First-principles data

- clean Mo(110), reaction Hf(OtBu)4 → Hf(OtBu)3* + OtBu* (Hf(OtBu)4 = tetrakis(tert-butoxo)hafnium), lateral cell area: 1.54 nm²: RPBE//r²SCAN+rVV10 (remark: not checked against measurements) ΔE, separated reactants → adsorbed products, annealed surface 0.78 eV
- the reaction IrH(PF3)3* → Ir(PF3)3* + H* on Al/Ir-terminated IrAl(110): r²SCAN+rVV10//rev-vdW-DF2 (remark: this method puts whole depositions too far uphill) ΔE_rxn (species adsorbed separately) -0.16 eV
- reaction CuO(cod)* → Cu(cod)* + O* on Cu(111), cod: 1,5-cyclooctadiene: rev-vdW-DF2 (remark: this method puts whole depositions too far uphill) ΔE_rxn (species adsorbed separately) 0.14 eV
- cleavage of chlorine from surface-bound SiBrCl₂, with SiBrCl and Cl both staying adsorbed, on TaSi₂(10-12) terminated by silicon: r²SCAN+rVV10//rev-vdW-DF2 (remark: not checked against measurements) ΔE_rxn (species adsorbed separately) -0.33 eV